First-principles data

According to MACE-MPA-0 (machine-learned potential), Ca5MgS6 (space group C2/m) has a softest optical mode frequency at q = 0 (negative if unstable) of 135.0 cm-1.
At the PBEsol level, FeSeO₃F (space group P2₁/c) (remark: not the ground state) shows a largest local spin magnetic moment μ_spin of 3.886 Bohr magnetons.
At the PBEsol level, the (100) surface plane of LaScAl₂O₆ (space group Imm2) (10.6 Å thick film) (remark: doubtful: the cells may differ in a second way, such as a distortion that only some of them made, so their differences needn't come from the stated change) shows an E_vac − E_CBM of 2.1 eV.
According to r2SCAN, the (112̄0) surface plane of CoPd₂Ni₄ (space group R3m) (3.9 Å thick film) has a magnetic moment of 0.9 μB per atom.
According to r2SCAN, V₂W₃N₅ (space group Cm) has a length of lattice vector a of 7.389 Å, a unit-cell edge length b of 2.823 Å and a c-axis length of 9.633 Å.
According to r2SCAN, Zn substituting for Ga in LaGaOSe2 (space group Pca21) (1 in 8) has a length of lattice vector a of 5.984 Å, a unit-cell edge length b of 12.28 Å, a c-axis length of 5.969 Å, a ⟨d⟩ from the doped site to its 4 NNs of 2.442 Å and a change in cell volume per atom of -0.559 %.
According to rev-vdW-DF2, Sn₃TiTe₈ (space group R3̄m) has an E_f of -0.2 eV/atom.
According to PBEsol, the (101) surface plane of Ba₂RhPdGa (space group P4/nmm) (8.5 Å thick film) has a work function of 2.8 eV.
According to HSE06, a neutral Cd interstitial in CdZn₂Se₃ (space group I4̄m2) (30-atom host supercell) has a calculated widest gap in the density of states around E_F of 1.097 eV and a calculated occupied-unoccupied gap of 0.974 eV.
At the r2SCAN level, K2LaReN4 (space group I-4) shows an E_f of -0.8 eV/atom.
At the r2SCAN level, a neutral Sn interstitial in ordered Sn₀.₃₇₅Ge₀.₆₂₅Se₀.₃₇₅Te₀.₆₂₅ (space group Pm) (32-atom supercell, elemental reference states) (remark: doubtful: it includes the strain energy of another functional's geometry) shows a formation enthalpy of 1.6 eV.
According to optB88-vdW, a neutral Pd monovacancy in Bi₂Pd (space group Fm3̄m) (24-atom host supercell) has a density of electronic states g(E) within roughly 0.4 eV on either side of the Fermi level of 0.462 states/eV per atom.